r²SCAN gives Na on Zn's site next to S on O's site in wurtzite ZnO (space group P63mc) (charge +1, C1 symmetry, local vibrational mode: the 2nd highest of 3 found about its light atoms, in a phonon gap) a share of the mode's kinetic energy (on the defect's S) of 0.62, a share of the mode's kinetic energy (on a Zn 2.29 Å from the defect's S) of 0.14, a share of the mode's kinetic energy (on an O 1.72 Å from the defect's S) of 0.09, a share of the mode's kinetic energy (on a Zn 2.31 Å from the defect's S) of 0.03 and an angle of the motion from the c axis (for the defect's S) of 56 degrees. r²SCAN gives the vacancy–nitrogen complex (V_Ga–N_P) in zinc blende GaP (space group F-43m) (charge -3, C3v symmetry, local vibrational mode: the 2nd highest of 2, in a phonon gap) a share of the mode's kinetic energy (on the defect's N) of 0.29, a share of the mode's kinetic energy (on a Ga 1.92 Å from the defect's N, the highest in share of 3 such) of 0.07, a share of the mode's kinetic energy (on a Ga 1.92 Å from the defect's N, the 2nd highest in share of 3 such) of 0.07, a share of the mode's kinetic energy (on a Ga 1.92 Å from the defect's N, the 3rd highest in share of 3 such) of 0.07 and an angle of the motion from a ⟨111⟩ direction (for the defect's N) of 0 degrees. r²SCAN predicts that the silicon–nitrogen complex (Si_As–N_As) in zinc blende GaAs (charge -1, Cs symmetry, local vibrational mode: the 2nd highest of 6) has a share of the mode's kinetic energy (on the defect's N) of 0.94 and an angle of the motion from a ⟨110⟩ direction (for the defect's N) of 0 degrees. r²SCAN predicts that As on N's site next to B on Ga's site in wurtzite GaN (space group P63mc) (charge +1, Cs symmetry, local vibrational mode: the 2nd highest of 7) has a share of the mode's kinetic energy (on the defect's B) of 0.55, a share of the mode's kinetic energy (on an N 1.58 Å from the defect's B, the higher in share of 2 such) of 0.14, a share of the mode's kinetic energy (on an N 1.58 Å from the defect's B, the lower in share of 2 such) of 0.12, a share of the mode's kinetic energy (on an N 1.57 Å from the defect's B) of 0.05 and an angle of the motion from the c axis (for the defect's B) of 30 degrees. r²SCAN gives the phosphorus–molybdenum complex (P_Se–Mo_W) in 2H-WSe2 (2H polytype, at the measured lattice, charge -1, Cs symmetry, local vibrational mode: the highest of 4) a share of the mode's kinetic energy (on the defect's P) of 0.81, a share of the mode's kinetic energy (on a Mo 2.44 Å from the defect's P) of 0.10, a share of the mode's kinetic energy (on a W 2.43 Å from the defect's P, the higher in share of 2 such) of 0.03, a share of the mode's kinetic energy (on a W 2.43 Å from the defect's P, the lower in share of 2 such) of 0.03 and an angle of the motion from the c axis (for the defect's P) of 1 degrees. r²SCAN predicts that the zirconium–aluminum complex (Zr_Y–Al_Y) in bixbyite Y2O3 (charge +2, C1 symmetry, local vibrational mode: the only one found about its light atoms, mainly a stretch of O-Al) (remark: may lie within the host's longitudinal optical band) has a share of the mode's kinetic energy (on an O 1.84 Å from the defect's Al, the higher in share of 2 such) of 0.41, a share of the mode's kinetic energy (on the defect's Al) of 0.14 and a share of the mode's kinetic energy (on an O 1.84 Å from the defect's Al, the lower in share of 2 such) of 0.03. r²SCAN predicts that Na on Sn's site next to interstitial H in α-SnO (space group P4/nmm) (charge 0, C1 symmetry, local vibrational mode: the highest of 3, mainly a stretch of O-H) has a share of the mode's kinetic energy (on the defect's H) of 0.94, a share of the mode's kinetic energy (on an O 0.98 Å from the defect's H) of 0.06 and an angle of the motion from the c axis (for the defect's H) of 39 degrees. r²SCAN gives S on C's site next to Si on C's site in 4H-SiC (space group P63mc) (4H polytype, charge +2, C1 symmetry, local vibrational mode: the 2nd highest of 3, in a phonon gap) a share of the mode's kinetic energy (on the defect's Si) of 0.46, a share of the mode's kinetic energy (on a Si 2.14 Å from the defect's Si) of 0.28, a share of the mode's kinetic energy (on a Si 2.15 Å from the defect's Si) of 0.10 and an angle of the motion from the c axis (for the defect's Si) of 54 degrees. r²SCAN predicts that P on Si's site next to interstitial F in zinc-blende SiGe (space group F-43m) (an ordered alloy, charge 0, Cs symmetry, local vibrational mode: the 4th highest of 7, in a phonon gap) has a share of the mode's kinetic energy (on the defect's P) of 0.74, a share of the mode's kinetic energy (on a Ge 2.46 Å from the defect's P) of 0.06, a share of the mode's kinetic energy (on a Ge 2.44 Å from the defect's P) of 0.02 and an angle of the motion from a ⟨111⟩ direction (for the defect's P) of 21 degrees. r²SCAN predicts that Si on Hf's site next to Si on Hf's site in HfO2 (space group Pca21) (charge -2, C1 symmetry, local vibrational mode: the 2nd highest of 7) has a share of the mode's kinetic energy (on an O 1.66 Å from the defect's Si) of 0.03 and a share of the mode's kinetic energy (on an O 1.67 Å from the defect's Si) of 0.02. r²SCAN gives the vacancy–aluminum complex (V_N–Al_Si) in beta-Si3N4 (charge -1, Cs symmetry, local vibrational mode: the highest of 2, mostly of atoms other than the defect's Al, in a phonon gap) a share of the mode's kinetic energy (on an N 1.88 Å from the defect's Al, the higher in share of 2 such) of 0.34, a share of the mode's kinetic energy (on an N 1.90 Å from the defect's Al) of 0.22, a share of the mode's kinetic energy (on a nearby Si, the higher in share of 2 such) of 0.07, a share of the mode's kinetic energy (on a nearby Si, the lower in share of 2 such) of 0.07, a share of the mode's kinetic energy (on the defect's Al) of 0.03 and a share of the mode's kinetic energy (on an N 1.88 Å from the defect's Al, the lower in share of 2 such) of 0.02. r²SCAN gives Si on La's site next to a vacancy of O in hexagonal La2O3 (space group P-3m1) (charge +1, at a 4-fold site of O, C1 but nearly Cs symmetry, local vibrational mode: the 3rd highest of 3, mainly a stretch of O-Si) a share of the mode's kinetic energy (on an O 1.73 Å from the defect's Si) of 0.39, a share of the mode's kinetic energy (on the defect's Si) of 0.35, a share of the mode's kinetic energy (on an O 1.71 Å from the defect's Si, the higher in share of 2 such) of 0.10, a share of the mode's kinetic energy (on an O 1.71 Å from the defect's Si, the lower in share of 2 such) of 0.08 and an angle of the motion from the c axis (for the defect's Si) of 28 degrees. r²SCAN gives the vacancy–phosphorus complex (V_Te–P_Te) in zinc blende CdTe (charge +1, Cs symmetry, local vibrational mode: the 3rd highest of 4 found about its light atoms, mainly a stretch of Cd-P) a share of the mode's kinetic energy (on the defect's P) of 0.85, a share of the mode's kinetic energy (on a Cd 2.52 Å from the defect's P) of 0.11, a share of the mode's kinetic energy (on a Cd 2.46 Å from the defect's P) of 0.03 and an angle of the motion from a ⟨111⟩ direction (for the defect's P) of 16 degrees. r²SCAN gives N on O's site next to a vacancy of Al in alpha-Al2O3 (space group R-3c) (charge -3, C1 symmetry, local vibrational mode: the only one) (remark: may lie within the host's longitudinal optical band) a share of the mode's kinetic energy (on the defect's N) of 0.71, a share of the mode's kinetic energy (on an Al 1.83 Å from the defect's N, the higher in share of 2 such) of 0.10, a share of the mode's kinetic energy (on an Al 1.83 Å from the defect's N, the lower in share of 2 such) of 0.07 and an angle of the motion from the c axis (for the defect's N) of 52 degrees. r²SCAN predicts that the nitrogen–magnesium complex (N_O–Mg_Zr) in m-ZrO2 (charge 0, at a 3-fold site of O, C1 symmetry, local vibrational mode: the only one, mainly a stretch of O-N) has a share of the mode's kinetic energy (on the defect's N) of 0.56 and a share of the mode's kinetic energy (on an O 1.38 Å from the defect's N) of 0.44. r²SCAN gives the vacancy–phosphorus complex (V_Hf–P_Si) in hafnon (HfSiO4) (charge -3, C2v symmetry, local vibrational mode: the highest of 2) a share of the mode's kinetic energy (on the defect's P) of 0.37, a share of the mode's kinetic energy (on an O 1.50 Å from the defect's P, the higher in share of 2 such) of 0.27, a share of the mode's kinetic energy (on an O 1.50 Å from the defect's P, the lower in share of 2 such) of 0.27 and an angle of the motion from the c axis (for the defect's P) of 90 degrees. r²SCAN predicts that the phosphorus–phosphorus complex (P_In–P_In) in zinc blende InP (space group F-43m) (charge +2, Cs symmetry, local vibrational mode: the 9th highest of 12 found about its light atoms, in a phonon gap) (remark: the defect has a further local mode, which wasn't calculated; further local modes may be missing; may depend on the cell's size and k-points) has a share of the mode's kinetic energy (on a P 2.29 Å from the defect's P, the higher in share of 2 such) of 0.03, a share of the mode's kinetic energy (on a P 2.29 Å from the defect's P, the lower in share of 2 such) of 0.03, a share of the mode's kinetic energy (on a P 2.28 Å from the defect's P) of 0.02 and an angle of the motion from a ⟨110⟩ direction (for the defect's P with the longer distance to its nearest P) of 2 degrees. r²SCAN gives the nitrogen–magnesium complex (N_O–Mg_Al) in rhombohedral perovskite LaAlO3 (charge +4, C1 symmetry, local vibrational mode: the 3rd highest of 4 found about its light atoms, mostly of atoms other than the defect's N and Mg) a share of the mode's kinetic energy (on an O 1.29 Å from the defect's N) of 0.40, a share of the mode's kinetic energy (on an O 1.30 Å from the defect's N) of 0.40 and a share of the mode's kinetic energy (on the defect's N) of 0.09. r²SCAN predicts that germanium-site phosphorus in α-quartz GeO2 (charge +1, C2 symmetry, local vibrational mode: the 2nd highest of 9, mainly a stretch of O-P) has a share of the mode's kinetic energy (on an O 1.54 Å from the defect's P, the highest in share of 3 such) of 0.36, a share of the mode's kinetic energy (on the defect's P) of 0.30, a share of the mode's kinetic energy (on an O 1.54 Å from the defect's P, the 2nd highest in share of 3 such) of 0.17, a share of the mode's kinetic energy (on an O 1.54 Å from the defect's P, the 3rd highest in share of 3 such) of 0.04 and an angle of the motion from the c axis (for the defect's P) of 59 degrees. r²SCAN gives a vacancy of Sc next to interstitial H in cubic Sc2O3 (space group Ia-3) (charge -2, C1 symmetry, local vibrational mode: the 3rd highest of 3, a bend or wag of H across its bond to O) a share of the mode's kinetic energy (on the defect's H) of 0.66, a share of the mode's kinetic energy (on an O 0.98 Å from the defect's H) of 0.08, a share of the mode's kinetic energy (on a nearby O) of 0.03 and an angle of the motion from a ⟨100⟩ direction (for the defect's H) of 22 degrees. r²SCAN predicts that W on In's site next to interstitial O in bixbyite In2O3 (space group Ia-3) (charge +1, C1 symmetry, local vibrational mode: the 4th highest of 5, mostly of atoms other than the defect's O) has a share of the mode's kinetic energy (on an O 2.31 Å from the defect's O) of 0.27, a share of the mode's kinetic energy (on an O 2.59 Å from the defect's O) of 0.24, a share of the mode's kinetic energy (on an O 2.39 Å from the defect's O) of 0.08, a share of the mode's kinetic energy (on the defect's O) of 0.08, a share of the mode's kinetic energy (on an O 2.51 Å from the defect's O) of 0.06 and a share of the mode's kinetic energy (on a nearby O) of 0.04. r²SCAN gives the nitrogen–aluminum complex (N_Se–Al_Zn) in zinc blende ZnSe (charge 0, C3v symmetry, local vibrational mode: the 2nd highest of 4, 2-fold degenerate) a share of the mode's kinetic energy (on the defect's N) of 0.92 and a share of the mode's kinetic energy (on the defect's Al) of 0.02. r²SCAN gives the phosphorus–nitrogen complex (P_Si–N_O) in zircon-type ZrSiO4 (charge 0, Cs symmetry, local vibrational mode: the highest of 2, mainly a stretch of P-N) a share of the mode's kinetic energy (on the defect's N) of 0.65, a share of the mode's kinetic energy (on the defect's P) of 0.22 and an angle of the motion from the c axis (for the defect's N) of 55 degrees. r²SCAN gives the hydrogen–vacancy complex (H_i–V_N) in wurtzite AlN (space group P6_3mc) (charge -1, C1 but nearly Cs symmetry, local vibrational mode: the highest of 3) a share of the mode's kinetic energy (on the defect's H) of 0.98 and an angle of the motion from the c axis (for the defect's H) of 89 degrees. r²SCAN predicts that the titanium–oxygen complex (Ti_Mo–O_S) in molybdenite (MoS2) (space group P6_3/mmc) (2H polytype, at the measured lattice, charge -1, Cs symmetry, local vibrational mode: the 3rd highest of 3, mostly of atoms other than the defect's O, in a phonon gap) has a share of the mode's kinetic energy (on a Mo 2.05 Å from the defect's O, the higher in share of 2 such) of 0.17, a share of the mode's kinetic energy (on a Mo 2.05 Å from the defect's O, the lower in share of 2 such) of 0.17, a share of the mode's kinetic energy (on a Ti 2.00 Å from the defect's O) of 0.15 and a share of the mode's kinetic energy (on a nearby S) of 0.12. r²SCAN gives the silicon–carbon complex (Si_Hf–C_O) in ordered Hf0.5Zr0.5O2 (space group Pc) (polar orthorhombic phase, Hf and Zr in alternate (001) planes, charge +2, at a 4-fold site of O, C1 symmetry, local vibrational mode: the 3rd highest of 3, shared by the defect's Si and C) (remark: may lie within the host's longitudinal optical band) a share of the mode's kinetic energy (on the defect's C) of 0.48, a share of the mode's kinetic energy (on an O 1.44 Å from the defect's C) of 0.29, a share of the mode's kinetic energy (on the defect's Si) of 0.10 and a share of the mode's kinetic energy (on an O 1.69 Å from the defect's Si) of 0.03. r²SCAN gives C on S's site next to C on S's site in 2H-WS2 (space group P63/mmc) (2H polytype, at the measured lattice, charge -1, D3h symmetry, local vibrational mode: the 2nd highest of 5, shared by the defect's C and C, 2-fold degenerate) a share of the mode's kinetic energy (on one of the defect's two C) of 0.50 and a share of the mode's kinetic energy (on the other of the defect's two C) of 0.49. r²SCAN predicts that the titanium–beryllium complex (Ti_Ga–Be_Ga) in monoclinic Ga2O3 (charge 0, at a 4-fold site of Ga and a 6-fold site of Ga, C1 symmetry, local vibrational mode: the only one) (remark: may lie within the host's longitudinal optical band) has a share of the mode's kinetic energy (on the defect's Be) of 0.58, a share of the mode's kinetic energy (on an O 1.62 Å from the defect's Be) of 0.12 and a share of the mode's kinetic energy (on an O 1.63 Å from the defect's Be) of 0.10. r²SCAN predicts that C on As's site next to interstitial H in zinc-blende AlAs (space group F-43m) (charge 0, C3v symmetry, local vibrational mode: the 3rd highest of 9, a bend or wag of H across its bond to C, 2-fold degenerate) has a share of the mode's kinetic energy (on the defect's H) of 0.56, a share of the mode's kinetic energy (on the defect's C) of 0.21, a share of the mode's kinetic energy (on an Al 2.02 Å from the defect's C, the highest in share of 3 such) of 0.07, a share of the mode's kinetic energy (on an Al 2.02 Å from the defect's C, the 2nd highest in share of 3 such) of 0.07 and a share of the mode's kinetic energy (on an Al 2.02 Å from the defect's C, the 3rd highest in share of 3 such) of 0.07. r²SCAN predicts that the nitrogen–nitrogen complex (N_O–N_O) in rock salt MgO (charge +3, C2v symmetry, local vibrational mode: the 2nd highest of 2, an asymmetric Mg-N-Mg stretch) has a share of the mode's kinetic energy (on the other of the defect's two N) of 0.42, a share of the mode's kinetic energy (on a Mg 1.96 Å from the defect's N, the higher in share of 2 such) of 0.20, a share of the mode's kinetic energy (on a Mg 1.96 Å from the defect's N, the lower in share of 2 such) of 0.20, a share of the mode's kinetic energy (on a nearby O) of 0.06 and an angle of the motion from a ⟨110⟩ direction (for the other of the defect's two N) of 0 degrees.